DFT results

[DFT-PBEsol] clean (100) face of silicon with p(2×2)-ordered buckled dimers, band of the symmetric C-H stretch of CH2 bonded to C and N (the lower in wavenumber of 2 such; one mode per cell) at the reacting site after the step Hf(NEtMe)4 → Hf(NEtMe)3* + NEtMe*, slab model with a cell area of 1.2 nm² (remark: not checked against measurements; the product may have lower forms; rough, from few k-points): IR intensity per cell summed over both in-plane directions = 21 km/mol
[r2SCAN+rVV10] SiO2(101) (α-cristobalite, 4.9 single silanols/nm²), band of the Hf-O stretch of OH bonded to Hf (mixed with the motion of the slab's own bonds; the highest in wavenumber of 3 such; one mode per cell) at the reacting site before the step Hf-O-H* + SiCl4 → Hf-O-SiCl3* + HCl (earlier: HfCl4 binds at O-H and loses Cl as HCl, then H2O replaces the grafted group's Cl with OH, releasing HCl (three times)), slab model with a cell area of 1.6 nm² (remark: not checked against measurements; less sure, as it couples to atoms that were held): IR band intensity per simulation cell (electric field along the surface normal) = 98 km/mol
[r2SCAN+rVV10] hydroxylated (-111)-oriented monoclinic HfO2 surface with 2.3 × 10¹⁴ terminal and 2.3 × 10¹⁴ bridging OH per cm², band of the torsion of OH bonded to Hf (mixed with the Hf-O stretch of OH bonded to Hf; one mode per cell) at the reacting site before the step O-H* + SiMe3(NMe2) → O-SiMe3* + HNMe2, slab model with a cell area of 1.3 nm² (remark: not checked against measurements): IR band intensity per simulation cell (electric field along the surface normal) = 62 km/mol
[rev-vdW-DF2] β-Si3N4(0001) with NH2 and NH coverages of 6.0 and 6.0 nm⁻², band of the symmetric N-H stretch of weakly hydrogen-bonded NH2 bonded to Si (4 modes per cell) at the reacting site before the step N-MoF5* + NH3 → N-MoF4(NH2)* + HF (earlier: MoF6 binds at N-H and loses F as HF; one surface proton had also moved), slab model with a cell area of 1.5 nm² (remark: not checked against measurements): IR band intensity per simulation cell (electric field along the surface normal) = 25 km/mol